Calculated properties

## the reaction HCOOH* → HCO* + OH* on Ru(10-15) precovered with 2.2 tmm per nm², 1.35 nm² cell, tmm: trimethylenemethane
r2SCAN+rVV10//rev-vdW-DF2 results
remark: the same calculation in rev-vdW-DF2 missed its lab check on clean surfaces' barriers; the layer has a lower arrangement that the search missed; counts from the reactant's rearranged layer; the search may have missed a lower arrangement of the layer; any barrier to entering the layer is left out
energy of the activated complex relative to the reactant in the gas phase: -0.91 eV

## vitreous As₂Se₃, one HF molecule, at one cell's lowest site, centred 3.04 Å from the nearest atom of the undisturbed glass, closest contact H to Se 2.23 Å
PBE0-D3(BJ) on r2SCAN+rVV10 geometries results
remark: not checked against measurements; a learned potential made the glass
incorporation energy E_inc (free-gas reference, negative means bound): -0.45 eV

## diffusion of the interstitial O along the coincidence interface of tetragonal MoSi2(110) with Ti-terminated TiN(111), matched at 4:9 surface cells, rotated by 0.1°, TiN strained by 0.9% and 0.6%
RPBE results
remark: the same calculation in r2SCAN missed its lab check; an idealized interface
activation energy for migration along [1̄11]: 1.49 eV
in-plane migration barrier perpendicular to [1̄11]: 1.49 eV
minimum migration barrier over directions, relative to the bulk value: 0.68 eV
migration barrier in the easiest direction minus the bulk's, plus the segregation energy: -2.76 eV

## one additional H atom incorporated in an amorphous W₄N matrix, in one cell, at the highest saddle of the easiest endless path, with nearby atoms W 1.70, W 1.77, W 1.80 Å away, without zero-point energy
RPBE on rescaled r2SCAN geometries results
remark: not checked against measurements; for H in metallic glasses such barriers are mostly above the measured ones; a learned potential made the glass
per-atom permeation barrier relative to gaseous H₂: 0.85 eV
diffusivity activation energy (Ea): 0.86 eV

## orthorhombic Ni₂Si [Pnma], Co2Si-type structure, axes b < a < c, in shear on (010) along [001], other stresses relaxed
r2SCAN meta-GGA results
lowest zone-center optical phonon frequency at 14% shear strain (negative if imaginary): 2.50 THz

## wurtzite AlN [P63mc], Sc on Al's site next to Si on Al's site, charge -1, atom: Si with 3 N at 1.78 to 1.83 Å, 1 Al at 2.56 Å and 1 Sc at 2.59 Å, part of the defect
HSE06 ΔSCF on r2SCAN geometries results
remark: such values missed their lab check; the frozen core may make Si's shifts 10 to 20% too large
Si 2p core-level shift with respect to Si_Al in the +1 charge state: -2.59 eV

## surface step Si₂H₆* + Br* → SiH₃SiH₂* + HBr* on the Si-terminated Mo₃Si(110) surface carrying 7.4 preadsorbed Br per nm², 1.35 nm² cell
harmonic transition-state theory on optB88-vdW//rev-vdW-DF2 results
remark: the same calculation in rev-vdW-DF2 missed its lab check on clean surfaces' barriers; the layer rearranges into a higher form than its reference, and a lower one may exist; the barrier may be too low, as DFT didn't follow the whole path
base-10 logarithm of the per-site forward rate constant in s⁻¹ at 200 °C and unit coverages: -3.5
base-10 logarithm of the per-site forward rate constant in s⁻¹ at 300 °C and unit coverages: -1.0
base-10 logarithm of the per-site forward rate constant in s⁻¹ at 400 °C and unit coverages: 0.8

## H-covered Si(001)-2×1, strained by −1.5% in its plane, neutral Bi atom on Si's site, 2.29 nm² cell
RPBE//r2SCAN+rVV10 results
remark: r2SCAN+rVV10 missed its lab check
E_seg(L9→L1), that site's H going to ½ H₂(g), negative if favourable: -1.91 eV

## vitreous Ga₂O₃, reaction Ga-O + H2S → Ga-SH + H-O of one molecule with one Ga-O bond, at one 1.85 Å bond picked as typical, with the attacked Ga bonded to 5 O, and the leaving O to 2 Ga at an angle of 126° to the bond
rev-vdW-DF2 on r2SCAN+rVV10 geometries results
remark: barely checked against measurements; a learned potential made the glass; other bonds change too; probably about 0.2 eV too low, to judge by coupled cluster on molecules; the search is unsure in glasses with a metal; the attacked bond doesn't fully break
energy of the transition state with respect to the separated reactants (free molecule and glass): 2.17 eV
activation barrier ΔE‡ referenced to the molecule's most stable precursor state at the bond: 0.50 eV

## α-cristobalite SiO₂(101) surface with 4.9 single silanol groups per nm², O atom (in C5H5O3Ru; bonded to 2 O) of the adsorbed product of the step O-Ru(C5H5)* + O3 → O-Ru(C5H5O3)* (earlier: RuCp2 binds at O-H and loses Cp as CpH), coverage 0.61 per nm²
HSE06 ΔSCF on r2SCAN+rVV10 geometries results
remark: not checked against measurements; the product may have lower forms; less sure, as electrons probably drifted into a level that the hole pulls down
O 1s core-level shift relative to O bonded to 2 O in gas-phase O₃: -7.04 eV

## diamond cubic Si [Fd-3m], B on Si's site next to interstitial Mn, charge 0, Cs but nearly C3v symmetry, local vibrational mode: the highest of 3
PBEsol at r2SCAN's lattice results
ω_harm (64-site cell, 1 k-point): 648 cm^-1

## alpha-quartz GeO2 [P3121], F on O's site next to F on O's site, charge -1, spin 1/2, about C1 symmetry
DD-PBE0 on HSE06 geometries results
remark: this charge is never the stable one
total net spin on fluorine atoms: 0.05 electrons
total net spin on germanium atoms: 0.63 electrons
total net spin on oxygen atoms: 0.32 electrons

## a-GaZnO (Ga:Zn = 5:1), O atom (bonded to 3 Ga and 1 Zn at 1.87 to 2.23 Å), defect-free, quenched sample 7
r2SCAN meta-GGA results
remark: such values missed their lab check; a learned potential made the glass
oxygen-17 quadrupolar coupling C_Q: 3.32 MHz
EFG asymmetry parameter η: 0.50

## a-InZnO (In:Zn = 1:5), O atom (bonded to 1 In and 2 Zn at 1.94 to 2.06 Å), defect-free, quenched sample 6
r2SCAN meta-GGA results
remark: such values missed their lab check; a learned potential made the glass
oxygen-17 quadrupolar coupling C_Q: 2.59 MHz
EFG asymmetry parameter η: 0.22

## (Li, Sc)-codoped ZnO in the rocksalt structure (4.17% and 4.17% of cation sites, respectively), stress-free, one quasi-random Zn44Li2Sc2O48 cell
r2SCAN+rVV10 results
remark: not checked against measurements
a-axis length: 4.258 angstrom

## a-InZnO (In:Zn = 5:1), O atom (bonded to 4 In; 3.05 Å from the defect) at an O vacancy (charge 0; the missing O was bonded to 3 In and 1 Zn; nearest metals In at 2.0 Å, In at 2.2 Å, In at 2.5 Å, Zn at 3.3 Å and In at 3.5 Å)
HSE06 on r2SCAN geometries results
remark: such values missed their lab check; a learned potential made the glass; it may ionize in a larger cell
oxygen-17 quadrupolar coupling C_Q: 2.11 MHz